Q: What does r²SCAN give for WTiN2 (P-6m2)?
A: The magnetic moment is 0.00 μB per atom.

Task: estimate the r²SCAN result for Au3LaO6 (C2/c).
Answer: magnetic moment 0.00 μB per atom

Q: What does r²SCAN+rVV10 give for La4AsO2 (P-3)?
A: The magnetic moment is 0.00 μB per atom.

Task: estimate the r²SCAN result for Mn5MoTaHf2 (R-3m).
Answer: magnetic moment 0.00 μB per atom

Task: estimate the r²SCAN result for W4SrGe (Pmma).
Answer: magnetic moment 0.00 μB per atom

Q: What does r²SCAN give for Co5Mo6Si7 (C2/m)?
A: The magnetic moment is 0.00 μB per atom.

Task: estimate the PBEsol result for Cr2Cd2C (P-3m1) (remark: the magnetic order is undecided).
Answer: magnetic moment 0.00 μB per atom

Q: What does r²SCAN+rVV10 give for Co2MoTiGe2 (Pmn21) (remark: the magnetic order is undecided)?
A: The magnetic moment is 0.00 μB per atom.

Task: estimate the r²SCAN result for OsNa2F7 (P-1) (remark: the magnetic order is undecided).
Answer: magnetic moment 0.10 μB per atom

Q: What does r²SCANh give for Mg2ZnO3 (R3m)?
A: The magnetic moment is 0.00 μB per atom.

Q: What does r²SCAN give for Os5Mo2Th3 (P-1)?
A: The magnetic moment is 0.00 μB per atom.

Task: estimate the r²SCAN result for CuTi2Zr (Cmcm) (remark: the magnetic order is undecided).
Answer: magnetic moment 0.00 μB per atom

Task: estimate the r²SCAN+U result for Mn3Ni2MgO8 (Imm2).
Answer: magnetic moment 0.50 μB per atom

Task: estimate the r²SCAN+U result for Ni2Sr2NaO6 (C2/c).
Answer: magnetic moment 0.00 μB per atom

Q: What does r²SCAN+rVV10 give for Sn2Al2O5 (P21/c)?
A: The magnetic moment is 0.00 μB per atom.

Q: What does r²SCAN give for BaSn2AsN (P-3m1)?
A: The magnetic moment is 0.00 μB per atom.